First-principles data

Task: estimate the r2SCAN ΔSCF result for Mo in an interstitial position in diamond cubic silicon (charge 0, atom: Si with 4 Si at 2.33 to 2.40 Å and 1 Mo at 2.43 Å, 2.4 Å from the defect) (remark: such values missed their lab check; one k-point can split like atoms by about 0.3 eV; the frozen core may make Si's shifts 10 to 20% too large).
Answer: Si 2p XPS chemical shift relative to the defect-free host 0.28 eV, initial-state component of the silicon 2p XPS chemical shift, referenced to the defect-free host 0.40 eV and final-state contribution to the Si 2p core-level shift relative to the perfect crystal -0.12 eV

Q: What does r2SCAN+rVV10 give for paired Mg_Ga and O_N substituents at the 180° DW on (21-30) in wz-GaN (an IDB* with a kink every 2½ cells, whose step moves those kinks, charge 0, defect at (0.333, 0.667, 0) and (-0.333, 0.333, 0) of the non-polar parent's cell, one defect per 87 Å² of wall) (remark: not checked against measurements)?
A: The binding energy of the defect to the domain wall, positive for attraction is 0.252 eV and the absolute value of the defect energy difference between the two domains is 0.000 eV.

Q: What does DD-PBE0 on HSE06 geometries give for interstitial H in wurtzite GaN (space group P63mc) (charge 0, spin 1/2, about C3v symmetry, nucleus: Ga with 4 N at 1.95 Å, 3.97 Å from the atom with the most spin, mean of 3 alike) (remark: this charge is never the stable one)?
A: The ⁶⁹Ga quadrupolar coupling constant CQ is 1.70 MHz and the N↑ − N↓ in the atom's Voronoi cell is 0.002 electrons.

Task: estimate the harmonic transition-state theory on optB88-vdW//rev-vdW-DF2 result for SiCl3F(ads) → SiCl2F(ads) + Cl(ads) on Si-terminated tetragonal MoSi2(112) (remark: the same calculation in rev-vdW-DF2 missed its lab check on barriers).
Answer: log10(kf/s⁻¹) at 200 °C 6.0, log10(kf/s⁻¹) at 300 °C 7.1, log10(kf/s⁻¹) at 400 °C 7.8, log10 kb (s⁻¹ per site, unit coverages) at 300 °C -4.7 and log10 of the reactive uptake coefficient per gas-surface collision at T = 300 °C -5.1

Q: What does ωB97X-D3(BJ) give for the homogeneous gas reaction in which SiH(CH3)3 and Si2H6 swap ligands to yield SiH2(CH3)2 and CH3SiH2SiH3?
A: The ΔrS(298 K, 1 bar) is 18.6 J/(mol K) and the ΣZPE(products) − ΣZPE(reactants) is 1.6 kJ mol⁻¹.

Q: What does HSE06 on r2SCAN geometries give for an In atom (neighbours O at 2.04, 2.17, 2.28, 2.45 and 2.47 Å; nearest metal Zn at 2.80 Å; 2.12 Å from the defect) with the most spin in its sphere at an O vacancy holding one H (charge 0; as H on metal; the missing O was bonded to 1 In and 2 Zn; nearest metals Zn at 1.3 Å, Zn at 2.1 Å, In at 2.1 Å, Ga at 3.1 Å and Zn at 3.7 Å) in InGaZnO4 in a low-density amorphous state at 5.53 g/cm³ (remark: a learned potential made the glass; it may ionize in a larger cell; this form is never the stable one in HSE06)?
A: The atomic s spin population ρs in the PAW sphere is 0.155 electrons, the p-projected spin density integrated over the atomic PAW sphere is 0.061 electrons and the atomic d spin population ρd within the PAW radius is 0.007 electrons.

Q: What does LAK on r2SCAN geometries give for a Zn atom (bonded to 4 O; 3.78 Å from the defect) at interstitial H (charge -1; as H on metal; nearest metals Zn at 1.7 Å, Zn at 1.8 Å, In at 2.1 Å, Zn at 3.1 Å and Zn at 3.7 Å) in amorphous In-Zn oxide (In:Zn = 1:2) (remark: such values missed their lab check; a learned potential made the glass; usually not the lowest form at this charge)?
A: The C_Q(⁶⁷Zn) is -13.1 MHz.

Task: estimate the rev-vdW-DF2 result for SiH2SiH2* on the Si-terminated RhSi(011) surface (MnP structure type, axes b < a < c) (remark: some starts fell apart, so it may be short-lived).
Answer: minimum adsorbate–surface Si–Rh distance 2.40 Å, shortest bond between an Si atom of the adsorbate and an Si atom of the surface 2.79 Å, minimum adsorbate–surface H–Rh distance 1.78 Å, largest Si-H bond length inside the adsorbate 1.68 Å and intra-adsorbate Si–Si bond length 2.39 Å

Q: What does r²SCAN give for a S substitutional on O in cubic indium(III) oxide (net spin 0 μB at charge +2 and 1 μB at charge +1) (remark: one charge is never the lowest (negative U))?
A: The ΔQ (+2/+1) is 5.37 amu^½ Å and the largest atom displacement on changing charge state, +2/+1 is 0.47 Å.

Q: What does HSE06 on r2SCAN geometries give for an O atom (bonded to 3 In; 3.11 Å from the defect) at an O vacancy holding two H (charge 0; as two H on metals; the missing O was bonded to 2 In and 1 Ga; nearest metals Ga at 1.9 Å, In at 2.1 Å, In at 2.2 Å, Ga at 3.6 Å and In at 3.7 Å) in amorphous InGaO_x (In/Ga = 1/1) (remark: such values missed their lab check; a learned potential made the glass)?
A: The nuclear quadrupole coupling constant C_Q of ¹⁷O is 6.21 MHz.

Q: What does RPBE//rev-vdW-DF2 give for the reaction HBr* → Br* + H* on Mo(110) precovered with 3.6 Br per nm² (1.12 nm² cell) (remark: the saddle is mainly another motion than the bond's breaking; the reactant is unbound in this method, so this means little)?
A: The activation energy from the adsorbed reactant is 0.04 eV.

Q: What does CCSD(T)//ωB97X-D3(BJ) give for the gas-phase dissociation AlMeI → AlMe + I (remark: not checked against measurements)?
A: The bond strength (BDE, 0 K) is 2.06 eV.